PET-OMAD-S (machine-learned potential) gives the Cd-Pt-Li compound Cd$_{3}$Pt$_{4}$Li (I4/mmm) (same cell size and shape as Cd$_{3}$Pt$_{4}$In) a min. optical phonon freq. at Γ (imag. as negative) of 61.09 cm^-1.

DFT (PBEsol) predicts that NaAlSe$_{2}$ (sodium aluminum selenide) (C2/c) (under biaxial strain of -1.6% in the (001) plane) has an average volume per atom of 23.5 Å3/atom.